{"compound": "Li2H2OSe", "space_group": "Pm, no. 6", "method": "PBE+D3(BJ)", "Se-site bond distance averaged over the first neighbor shell [angstrom]": 1.496}